First-principles data

tungsten (space group Im3̄m, #229), (123)[1̄1̄1] shear loading, all other σij = 0 by r2SCAN → shear modulus (at small strain) 173 GPa
isolated slab with 3 metal-atom layers built from bulk ferroelectric Pca21 ZrO₂ in the (111) orientation, polar axis ∥ c, double-sided H₂O adsorption at 4 per 46 Å² per face by r2SCAN+rVV10 (remark: not checked against measurements; some molecules are loosely bound and turn easily; sensitive to the arrangement of H; the k-mesh can miss a band edge) → electron affinity (from the bulk band edge, polarization's positive face) 1.21 eV, electron affinity (from the bulk band edge, polarization's negative face) 1.71 eV
PhSH adsorbed on bare Ru(0001), non-dissociative adsorption, θ = 0.99 nm⁻² by vdW-DF2 (remark: the same calculation in r2SCAN+rVV10 missed its lab check; at best metastable, as a reacted form is lower in r2SCAN+rVV10) → adsorption energy (negative if bound) -1.02 eV
clean Si(100) surface in the p(2×2) buckled-dimer reconstruction, etch step NF3(g) → F (on 1 Si) + NF2 (on 1 Si) (NF3 breaking its N-F bond), surface unit cell of 1.18 nm² by HSE06-D3(BJ)//r2SCAN+rVV10 (remark: not checked against measurements; its electronic state is in doubt) → reaction energy (from the separated reactants to the product, at the best site found) -4.67 eV
scandium trialuminide (space group Pm3̄m, #221), Co_{Sc} center, rich limits from the elemental reference phases or the onset of spontaneous vacancy formation, neglecting secondary compound phases by optB86b-vdW on r2SCAN geometries (remark: not checked against measurements) → solution energy (Al-rich, Co from bulk Co) 0.26 eV, solution energy (Sc-rich, Co from bulk Co) 2.18 eV
loss of H⁺ from [Ru(NH₃)(H₂O)₅]²⁺ to form [Ru(NH₃)(OH)(H₂O)₄]⁺ in aqueous solution by ωB97M-V/SMD//B3LYP-D4 with no outer waters and a literature proton hydration energy (remark: this method missed its lab check; the method's mean absolute error on like measurements is 4.1 log units) → pKa at 25 °C 9.8, standard Gibbs energy of reaction at 25 °C 55.8 kJ/mol
gas-phase dissociative ionization e⁻ + SiMe → Si⁺ + CH3 + 2 e⁻ by r2SCAN-D4//ωB97X-D3(BJ) (remark: not checked against measurements) → thermochemical threshold energy at 0 K 11.12 eV
a-InGaZnO₄ (cooling rate 270 K/ps), O atom (bonded to 2 In and 1 Zn; to 3 In and 1 Zn without the defect; 2.70 Å from the defect) at an O vacancy holding one H (charge -1; as H on metal; the missing O was bonded to 2 In, 1 Ga and 1 Zn; nearest metals Zn at 1.8 Å, In at 1.8 Å, Ga at 1.9 Å, In at 2.7 Å and Ga at 3.3 Å) by LAK on r2SCAN geometries (remark: such values missed their lab check; a learned potential made the glass; it may ionize in a larger cell; metals trap two of the electrons, and in HSE06 such forms are almost never as stable as charge +1; includes a lasting rearrangement of the glass; the sign means little, as η is near 1) → quadrupole coupling C_Q of ¹⁷O 3.94 MHz
one Ru atom on defect-free freestanding single-layer GaS by rev-vdW-DF2 on r2SCAN+rVV10 geometries (remark: the same calculation in r2SCAN+rVV10 missed its lab check) → binding energy (at its deepest site, against the free atom, positive if bound) 5.29 eV
SiH₃OC(CH₃)(CHC(CH₃)(O))/NiSi₂(111) (Si-terminated) by r2SCAN+rVV10//rev-vdW-DF2 (remark: the same calculation in rev-vdW-DF2 missed its lab check; a lower, chelated state may have been missed) → adsorption energy (negative if bound) -1.96 eV, formation energy (against CH4(g), H2O(g), SiH4(g) and H2(g)) 3.87 eV
SiPh(OMe)3 adsorbed on TiN(111), with a full layer of O in the places of the next N, non-dissociative adsorption, θ = 0.68 nm⁻² by r2SCAN+rVV10 (remark: an idealized termination; a bond of the surface opens) → deformation energy of the surface 1.62 eV, deformation energy of the adsorbate 0.39 eV, interaction energy of the deformed adsorbate and surface -3.61 eV, nonlocal dispersion term of the adsorption energy -0.54 eV
bromellite (beryllia), In_{Be} center, charge state +1, free-carrier scattering neglected, defect concentration 1 × 10²⁰ cm⁻³ by HSE06 (partly with r2SCAN force constants) + T-matrix and Boltzmann transport (remark: the same calculation in r2SCAN missed its lab check on dopants that give free carriers; from a small supercell, whose images affect the defect strongly) → mean phonon-defect scattering rate from the mass change alone (3 THz) 19 ns⁻¹, mean phonon-defect scattering rate from the mass change alone (4 THz) 260 ns⁻¹, mean phonon-defect scattering rate from the mass change alone (6 THz) 160 ns⁻¹, mean phonon-defect scattering rate from the mass change alone (8 THz) 62 ns⁻¹, mean phonon-defect scattering rate from the mass change alone (12 THz) 49 ns⁻¹, mean phonon-defect scattering rate from the mass change alone (16 THz) 69 ns⁻¹
aq. HO₂⁻ oxidation of SiH(SiH₃)(OH)-SiH₃ (Si-Si bond, Si cluster model), 1 M etchant, +3 explicit H2O, multi-step oxidation by PBE0-D3(BJ)/SMD//B3LYP-D4 (remark: this method missed its lab check; the change with temperature is unreliable) → log10 of the Eyring rate per bond in s⁻¹ (80 °C, 1 mol/L of etchant) 7.0
2H-tungsten disulphide (space group P6₃/mmc, #194), Mnᵢ center by HSE06 → distance from the Mn atom to its nearest neighbour, S (charge +2) 2.47 Å, distance from the Mn atom to its nearest neighbour, S (charge +1) 2.47 Å
RuCp2 adsorbed on amorphous SiO2 with 4.1 F per nm², non-dissociative adsorption, θ = 0.69 nm⁻² by r2SCAN+rVV10 (remark: one small patch, and a learned potential made the glass; the surface is metastable, as it has a lower form) → shortest nonbonded distance from adsorbate H to surface Si 2.97 Å
the gas-phase dissociative ionization e⁻ + HfOI2 → HfI2⁺ + O + 2 e⁻ by ωB97M-V//ωB97X-D3(BJ) (remark: not checked against measurements) → thermochemical threshold energy at 0 K 14.75 eV
Mo (space group Im-3m), kink in the step along [001] on the (110) surface, unreconstructed, from the vicinal (14 7 -1) surface with kinks 10.9 Å apart and terraces 6.6 Å wide, for the Mo atom with 12 neighbours within 3.25 Å by PBEsol → outward displacement from the bulk site (normal to the vicinal surface) 0.02 Å, mean change in its bond lengths from the bulk -0.5 %, centre of its occupied d states (relative to the Fermi level) -2.54 eV
amorphous HfO2 with 6.7 OH per nm², reaction HfCl4 → HfCl3* + Cl* at a full inhibitor layer of benzenethiol (bound by PhSH + OH* → C6H5S* + H2O; 4.2 per nm²), less one molecule per cell,, 1.19 nm² cell, gas at 10 Pa by transition-state theory on r2SCAN+rVV10 (remark: not checked against measurements; one patch of a glass that a learned potential made; the top may be a constrained point on the way into the layer; with estimated vibrations) → log10 of the prefactor of the reaction from the adsorbed state in s⁻¹ (250 °C) 13.1, log10 of the rate constant of the reaction from the adsorbed state in s⁻¹ (250 °C) 4.2
gaseous H2O⁺, doublet, cation of: water by ωB97X-D3(BJ) → Hirshfeld charge on the O atom 0.31 e, Hirshfeld charge on each H atom 0.34 e, Hirshfeld spin population on the O atom 0.95, Hirshfeld spin population on each H atom 0.03
cubic titanium monocarbide, Hᵢ diffusion, path: the lowest for long-range travel by r2SCAN (remark: not checked against measurements) → lowest principal value of the saddle's elastic dipole less the ground state's orientation average (positive if it expands the crystal) -2.5 eV, middle principal value of the saddle's elastic dipole less the ground state's orientation average (positive if it expands the crystal) -1.6 eV, highest principal value of the saddle's elastic dipole less the ground state's orientation average (positive if it expands the crystal) -1.6 eV
gas-phase ion-pair formation e⁻ + AlBr3(SMe2) → AlBr3⁻ + Me2S⁺ + e⁻ by CCSD(T)//ωB97X-D3(BJ) (remark: not checked against measurements) → thermochemical threshold energy at 0 K 8.36 eV
a-MoO₃ with 4.1 OH/nm² (Mo native oxide model), reaction [C2H3O2]* + Hf(NMe2)4 → NMe2* + [C2H3O2]Hf(NMe2)3* (Hf(NMe2)4 = tetrakis(dimethylamido)hafnium) at a full inhibitor layer of acetic acid (bound by AcOH + OH* → C2H3O2* + H2O; 4.1 per nm²), 1.46 nm² surface unit cell by rev-vdW-DF2//r2SCAN+rVV10 (remark: not checked against measurements; a lower path may exist; a structure isn't fully relaxed; from a constrained structure, not a true saddle; one patch of a glass that a learned potential made; the reference layer relaxed to a lower form) → transition-state energy (relative to the separated reactants) -0.83 eV
F-terminated wurtzite ZnO(101̄0) with 11.9 F/nm², reaction Zn(tfac)2* → Zn vacancy + Zn(tfac)2(g) (tfac = trifluoroacetylacetonate) at a top Zn atom (originally bonded to 4 F and 1 O), surface unit cell of 1.34 nm² by ωB97M-V//r2SCAN+rVV10 (remark: not checked against measurements; the surface is metastable, as it has a lower form) → desorption energy of the etch product 2.59 eV
[Ga(C₄H₄O₅)(H₂O)₃]+ (solvent: water), octahedral, singlet, ligand bound by 1 alcohol OH and 2 carboxyl O, protonated at coordinated alcohol O; ligand, in any protonation state: L-malate by ωB97M-V/SMD//B3LYP-D4 with 12 explicit outer waters → total intrinsic atomic orbital charge on the outer waters 0.44 e